Formula	Space group	System	Method	Remark	Result
single Pd adatom on a freestanding 1T-PtSe2 monolayer	-	-	HSE06	such values missed their lab check	ε(0/1+) − Ev 0.29 eV; Ec − ε(0/1+) 1.69 eV; absolute (+1/0) transition level (vacuum level = 0) -5.85 eV; ε(1-/0) − Ev 2.02 eV; Ec − ε(1-/0) -0.04 eV; absolute (0/-1) transition level (vacuum level = 0) -4.12 eV
Ge	-	lattice vacancy (v_Ge), lowest-energy structure taken separately for each charge	HSE06	the spin is unsure	ε(2-/1-) − Ev 0.44 eV; rate of change with pressure of ET − EV for the (-1/-2) level -14 meV/GPa; pressure coefficient of the energy separation from the (-1/-2) level up to the CBM 65 meV/GPa
Ti substitutional at the Mo site of freestanding single-layer 2H-MoSe2	-	-	rev-vdW-DF2	such values missed their lab check	ε(2-/1-) − Ev 1.36 eV; Ec − ε(2-/1-) 0.14 eV; absolute (-1/-2) transition level (vacuum level = 0) -4.18 eV
baddeleyite-type HfO2	-	vacancy-H pair (v_O–H_i), lowest-energy structure taken separately for each charge	r2SCAN	not checked against measurements	ε(2-/1-) − Ev 4.58 eV; rate of change with pressure of ET − EV for the (-1/-2) level 14 meV/GPa; pressure coefficient of the energy separation from the (-1/-2) level up to the CBM -9 meV/GPa
MgO	Fm-3m	Pt on Mg's site	DD-RSH-CAM	spin-orbit coupling matters here, and is left out; less sure for a partly filled d or f shell; the host's gap may be too wide	ε(2-/1-) − Ev 6.97 eV; Ec − ε(2-/1-) 1.55 eV
O_Se in a puckered SnSe single layer without substrate	-	-	dielectric-dependent range-separated hybrid r²SCAN	an unsure charge correction; a charge is only barely stable; such values missed their lab check	ε(0/2+) − Ev 0.03 eV; Ec − ε(0/2+) 2.16 eV; absolute (+2/0) transition level (vacuum level = 0) -5.05 eV
tetragonal GeO2	-	substitutional Ni on the Ge site (Ni_Ge), lowest-energy structure taken separately for each charge	r2SCAN	not checked against measurements	ε(1-/0) − Ev 0.89 eV; rate of change with pressure of ET − EV for the (0/-1) level 27 meV/GPa; pressure coefficient of the energy separation from the (0/-1) level up to the CBM 25 meV/GPa
Te on Mo's site in free-standing monolayer 2H-MoTe2	-	-	dielectric-dependent range-separated hybrid r²SCAN	such values missed their lab check	ε(1-/0) − Ev 1.07 eV; Ec − ε(1-/0) 0.83 eV; absolute (0/-1) transition level (vacuum level = 0) -4.33 eV